Calculated properties

r²SCAN run on fcc Ni, vacancy-mediated Ga diffusion on the Ni sublattice finished: migration barrier (in all three dimensions) = 1.32 eV, top of the highest hop in which the guest moves = 0.72 eV, activation energy of diffusion = 2.69 eV, vacancy formation energy = 1.52 eV, solute-vacancy binding energy (positive if they attract) = 0.15 eV
r2SCAN with HSE06 band edges run on chalcopyrite CdSiP2, P monovacancy (V_P) (remark: further charges may be stable) finished: transition level above valence band (+3/+1) = 0.26 eV, transition level below conduction band (+3/+1) = 1.76 eV, transition level above valence band (+1/0) = 0.83 eV, transition level below conduction band (+1/0) = 1.19 eV, transition level above valence band (0/-1) = 1.07 eV, transition level below conduction band (0/-1) = 0.94 eV
RPA+ on r2SCAN's orbitals run on monoclinic ZrO2, migration of the Ag interstitial, +2 charge state, unpaired electrons: 1 (remark: The program warned of lost_moment; this method missed its lab check) finished: migration barrier (in all three dimensions) = 2.77 eV
r2SCAN+U run on MnCaTeO6 (space group P312), (0001) face, half a plane of Ca termination above 3 O finished: surface energy = 1.02 J/m²